{"compound": "Ca2Cu2SbAs", "space_group": "P-6m2, hexagonal", "method": "r2SCAN", "cell volume per atom [Å³/atom]": 21.6}
{"compound": "Pb3CdSSe3", "space_group": "Imm2, orthorhombic", "system": "biaxially strained by +0.5% in the (001) plane", "method": "r2SCAN+rVV10", "longest center-to-vertex distance in the Pb coordination polyhedron [Å]": 3.051, "relative change in the (001) interplanar spacing [%]": -0.256}
{"compound": "Al2TaNbSe8", "space_group": "Immm", "method": "r2SCAN", "ΔH_f [eV/atom]": -0.76}
{"compound": "Si2CGe", "space_group": "P-4m2", "system": "at 5 GPa", "method": "PBEsol", "cell volume per atom [Å³/atom]": 14.3}